At the LDA (VWN) level, Mn3B (Cmcm) (on the lattice of Re3B) shows a DOS near EF (about ±0.2 eV) of 1.397 states/eV per atom, a spin polarization ratio near the Fermi energy of 27.61 % and a largest atomic spin magnetic moment of 2.622 μB.
At the PET-OMAD-S (machine-learned potential) level, SrZrGe2Si2 (Imm2) shows an E_f of -0.38 eV/atom.
At the PBE level, infinite-layer SrCuO2 shows an E_f of -1.68 eV/atom.
According to PBE, cubic LaAlO3 (Pm-3m) (+3.38% shear strain between [001] and [110]) has a frequency of the lowest Γ-point optical mode (negative values denote imaginary frequencies) of 115.0 cm-1.
At the SevenNet-l3i5 (machine-learned potential) level, O3-type sodium chromium oxide (remark: not the ground state) shows a volume of 10.7 Å³/atom.
At the PET-OMat-S (machine-learned potential) level, TiPtSi2 (Pmmm, no. 47) (remark: doubtful: it relaxed to a cell whose proportions differ from the given one's by over 8%) shows a bulk modulus B0 of 151 GPa.
According to PBEsol, InAlPAs (Pmm2, no. 25) (-4.5% (001) biaxial strain) has a lattice parameter along the a axis of 3.885 Å, a b of 3.910 Å, a c-axis lattice parameter of 6.045 Å, a volumetric mass density of 4.479 g/cm3, an avg. NN distance rNN of 2.416 Å and a minimum first-shell distance around P of 2.363 Å.
At the PBEsol level, In2Ga3N5 (R3m, no. 160) (-2.4% (0001) biaxial strain) shows a lattice parameter along the a axis of 3.234 Å, a c-axis lattice parameter of 41.49 Å, a volumetric mass density of 6.747 g/cm3, an avg. NN distance rNN of 1.978 Å, a minimum first-shell distance around Ga of 1.909 Å and a maximum distance from Ga to its first-shell neighbors of 1.975 Å.
According to r2SCAN, CsLiZnF4 (P4/mmm, no. 123) (at 8 GPa) has a directionally averaged hole effective mass (harmonic mean) of 1.387 mₑ.
According to PBEsol, TiO2 (P42/mnm) (on the lattice of GeO2) has a directionally averaged hole effective mass (harmonic mean) of 2.012 mₑ. In experiments on unstrained TiO2 (anatase, I41/amd), the hole mass is 0.8 m_e (298 K).
According to PBE, GeBi2Se2Te2 (I-4m2) has a volume of 31.8 Å³/atom.
At the PBEsol level, Cs2Sr8Si3S5 (Fmm2) (remark: doubtful) shows a DOS near EF (about ±0.4 eV) of 0.448 states/eV per atom.